Computed values

Formula	Space group	System	Method	Result
ZrTiSe₄	P2/m	under uniaxial strain of -3% in the [010] direction	rVV10	distance from Se to its farthest first-shell neighbor 2.709 angstrom; mean transverse normal strain 0.729 %
Cs₂MgH₄	I4/mmm	uniaxial ε_[100] = +1.6%, ε_⊥ = 0	HSE06 hybrid DFT	calculated E_g 3.92 eV